Simulation summary

compound, space group, case, functional, square root of the one-axis MSD of terbium atoms at 0 K calculated with the r²SCAN functional [Å], square root of the one-axis MSD of terbium atoms at 298 K calculated with the r²SCAN functional [Å]
Tb4FeCr3O12, P-1, element: Tb, "harmonic phonons (r2SCAN+rVV10, with PBEsol+U's Born charges)", 0.0304, 0.063